Computed values

| compound | system | method | interatomic distance of the newly created As-In bond in the reaction product [Å] | interatomic distance of the newly created H-Sb bond in the reaction product [Å] |
|---|---|---|---|---|
| clean (110)-oriented InSb surface | reaction AsH2C(CH3)3(g) → AsHC(CH3)3* + H* (dissociative adsorption; AsHC(CH3)3 goes to the In atom and H to the Sb atom) at two bonded surface atoms (bare In and bare Sb), lateral cell area of 1.80 nm² | r2SCAN+rVV10 | 2.64 | 1.71 |